DFT results

An In atom (bonded to 4 O; to 5 O without the defect; 2.67 Å from the defect) at an O vacancy (charge +2; the missing O was bonded to 2 In and 2 Ga; nearest metals Ga at 2.2 Å, In at 2.3 Å, Ga at 2.3 Å, In at 2.7 Å and Zn at 3.0 Å) in amorphous InGaZnO4 was studied in LAK on r²SCAN geometries (remark: such values missed their lab check, which had only other elements; a learned potential made the glass; includes a lasting rearrangement of the glass), where its quadrupole coupling C_Q of ¹¹⁵In equals 182 MHz.